Simulation summary

Crystal	System	Method	Remark	Result
surface reaction SiF4_ads → SiF3_ads + F_ads on single-crystal Mo(321)	-	optB88-vdW//rev-vdW-DF2	not checked against measurements	reaction energy E_rxn, non-interacting separate adsorbates -1.73 eV
dissociation of adsorbed cyclo[C(C)CCHCHCHCH] into cyclo[C(C)CCCHCHCH]* and H* on Ru(10-15)	-	optB88-vdW//rev-vdW-DF2	not checked against measurements	reaction energy E_rxn, non-interacting separate adsorbates 0.40 eV
amorphous SiO2 with 4.1 OH/nm²	reaction O-[C5H13O2Si]* + MoF6 → O-MoF5* + [C5H13O2Si]F at a full inhibitor layer of trimethoxy(propyl)silane (bound by Si(nPr)(OMe)3 + H* → SiC5H13O2* + CH4O; 2.8 per nm²), 1.45 nm² cell	optB88-vdW//r2SCAN+rVV10	not checked against measurements; one patch of a glass that a learned potential made; the slab has a lower form	ΔE_r for forming the adsorbed products from the non-interacting reactants -0.14 eV; reaction energy from the separated reactants to the separated products 0.41 eV
the reaction SiH2F* → SiH2* + F* on Mo/Si-terminated tetragonal MoSi2(110)	-	rev-vdW-DF2	not checked against measurements	reaction energy E_rxn, non-interacting separate adsorbates 0.13 eV
cyclo[CCHCH2CHCHCHCH2CH](ads) + O(ads) → cyclo[CCCH2CHCHCHCH2CH](ads) + OH(ads) on Rh(111)	-	RPBE//rev-vdW-DF2	not checked against measurements	reaction energy E_rxn, non-interacting separate adsorbates 0.22 eV